DFT results

crystal  space group  system  theory  remark  result
Ca2RuIrGaSi  Pmm2  -  PET-MAD-S 1.6 (machine-learned potential)  -  ΔE_f -0.68 eV atom⁻¹
NbVRe2  Fm-3m  -  r2SCAN  -  density of states N(E) averaged over approximately E_F ± 0.2 eV 0.338 states/eV per atom; average v_F 4.065 10⁵ m/s; unscreened plasma energy averaged over polarisation directions 3.972 eV; orientationally averaged ρλ figure of merit 19.59 10⁻¹⁶ Ω m²
ordered Mg2RhSn0.5Ge0.5  P-6m2  -  LDA  -  calculated energy band gap 0.00 eV
Zr2TiSiO8  C222  -  HSE06  doubtful  harmonic mean of the directional hole effective masses 2.842 m_e
CaPtWO6  P312  -  LDA  -  min. optical phonon freq. at Γ (imag. as negative) 105.5 cm-1; average ε_∞ 5.585; directionally averaged long-wavelength refractive index 2.363; signed birefringence (n_ε − n_ω) -0.604
Mg3Hg3Se5Te  P3m1  -  PBEsol  -  min. optical phonon freq. at Γ (imag. as negative) 15.45 cm-1
CoAuSn2  P-3m1  -  r2SCAN  -  ρ 10.62 g/cc; mean nearest-neighbor separation 2.615 angstrom; unit-cell parameter a 4.094 angstrom; c 5.316 angstrom; average nearest-neighbor distance at the 8-coordinate Co site 2.615 angstrom
TiWInC  P6_3mc  -  r2SCAN  -  ρ 10.20 g/cc; mean nearest-neighbor separation 2.326 angstrom; unit-cell parameter a 3.094 angstrom; c 14.08 angstrom; average nearest-neighbor distance at the 3-coordinate W site 2.129 angstrom
Ga5NAs4  I-4  -  HSE06  -  cell volume per atom 20.0 Å³ per atom
LaYBi2  R-3m  +1% biaxial strain parallel to (10-10)  MACE-MPA-0 (machine-learned potential)  -  energy relative to the unstrained structure 1.814 meV atom⁻¹; ⟨σ_∥⟩ (tension positive) 0.837 GPa
Au3Cu5  Cmmm  (001) biaxial strain, ε_∥ = +2.4%, ε_⊥ = 0  PBEsol  -  min. optical phonon freq. at Γ (imag. as negative) 62.28 cm-1
LuGaF6  R-3  -  DD-RSH-CAM  -  calculated lowest direct bandgap 13.70 eV
TaAlB4  P6/mmm  -  PBEsol  without LO-TO splitting  highest-frequency Γ mode without LO–TO splitting 970 cm-1
Cu2CdGeSSe3  Cm  under 3 GPa pressure  r2SCAN  -  min. optical phonon freq. at Γ (imag. as negative) 43.93 cm-1
InGa3Te3S  P3m1  +1% biaxial strain in the (0001) plane  HSE06+D3  -  calculated lowest direct bandgap 1.124 eV; energy relative to the unstrained structure 1.575 meV atom⁻¹; ⟨σ_∥⟩ (tension positive) 0.897 GPa
BeGaAlSe4  I-4  -1.6% biaxial strain parallel to (001)  TASK  -  calculated lowest direct bandgap 3.281 eV
SrCo3Al2  P6/mmm  -  HSE06  doubtful  maximum zone-centre vibrational frequency of the computational cell 355.3 cm-1
BSiPN4  R3  -  r²SCAN+D4  -  harmonic mean of the directional hole effective masses 1.156 m_e
AuS  C2/m  (100) biaxial strain, ε_∥ = -2.25%, ε_⊥ = 0  rev-vdW-DF2  -  calculated energy band gap 0.32 eV
MgNi2B2  I4/mmm  -  r²SCAN+rVV10  -  cell volume per atom 9.7 Å³ per atom
RbBiSeTe  R3m  -  HSE06  -  calculated energy band gap 1.70 eV
MnCuP4  P2/m  -  r2SCAN  without LO-TO splitting  highest-frequency Γ mode without LO–TO splitting 466 cm-1
BaIn2Te3Se  C2  -  HSE06  -  ρ 5.330 g/cc; mean nearest-neighbor separation 2.837 angstrom; unit-cell parameter a 7.052 angstrom; b-axis length 12.15 angstrom; c 6.894 angstrom; β (conventional cell) 119.0 degrees
ordered Mg0.25Hg0.75S0.5Se0.5  R3m  -  SG4  -  bulk modulus B 53 GPa